Simulation summary

| Crystal | Symmetry | Case | Functional | Remark | Result |
|---|---|---|---|---|---|
| Ti2WAl | P4/mmm | point defect Ni_Al, substitution level 1/8 | vdW-DF3-opt1 | - | DOS within ~0.4 eV of EF 0.780 states/eV per atom |
| Co2RhPd12 | C2/m | - | GGA-PBEsol | doubtful: it relaxed to a cell whose proportions differ from the given one's by over 8% | DOS within ~0.4 eV of EF 1.396 states/eV per atom; DOS spin polarization near EF -20.76 %; largest single-site spin moment (m_max) 2.115 μ_B; enthalpy of mixing ΔH_mix from the R-3m end members RhPd4 and CoPd4 1.470 meV/atom |
| MgIrZn2 | I-4m2 | point defect Ag_Mg, substitution level 1/9 | vdW-DF2 | - | DOS within ~0.4 eV of EF 0.422 states/eV per atom |
| Al4Hf2ZrC6 | R-3m | neutral H interstitial, 52-atom cell | HSE | - | DOS within ~0.4 eV of EF 0.062 states/eV per atom |
| BaAg10Zn2 | P-1 | - | MVS | - | DOS within ~0.4 eV of EF 0.328 states/eV per atom |
| NiCu7 | P2/m | - | N12 | - | DOS within ~0.4 eV of EF 0.401 states/eV per atom |
| CoIrGeSi3 | Cm | - | r²SCAN+rVV10 | - | DOS within ~0.4 eV of EF 0.321 states/eV per atom |
| Y3NbRu4 | P4/mmm | - | GGA-PBEsol | - | DOS within ~0.4 eV of EF 0.562 states/eV per atom |
| Mn8Al7As | Cmmm | intermediate pair configuration | HISS | - | DOS within ~0.4 eV of EF 0.341 states/eV per atom; DOS spin polarization near EF -45.46 %; net spin magnetic moment per cell 59.35 μ_B; largest single-site spin moment (m_max) 3.977 μ_B |
| Ta2NbCN2 | P3m1 | point defect O_N (next to 6 Ta), substitution level 1/8 | MS-PBEl | - | DOS within ~0.4 eV of EF 0.344 states/eV per atom |
| dicalcium cuprate | Immm | point defect H_O (next to 1 Cu), x_H = 3.7% | LDA | - | DOS within ~0.4 eV of EF 0.146 states/eV per atom |
| RuPtNi3Al5 | P4mm | - | GGA-PBEsol | - | DOS within ~0.4 eV of EF 0.418 states/eV per atom |